Q: What does DFT (r2SCAN) give for Mo2PdSi3 [No. 38] (in the unit cell of Mo2GeSi3)?
A: The density of electronic states g(E) within roughly 0.2 eV on either side of the Fermi level is 0.720 states/eV per atom.

Task: estimate the hybrid DFT (HSE06) result for TaVSn [Imma] (remark: without LO-TO splitting).
Answer: highest-frequency Γ mode without LO–TO splitting 414 cm-1

Q: What does DFT (r2SCAN) give for MgZnY [No. 189]?
A: The calculated density is 4.144 g/cm^3, the mean NN distance is 2.993 Å, the a-axis length is 8.130 Å, the lattice parameter c is 3.751 Å and the average distance from the Y site to its 12 nearest neighbors is 3.292 Å.

Q: What does DFT (PBEsol) give for Ta2NbC3 [No. 71]?
A: The volume per atom is 11.0 Å³ per atom.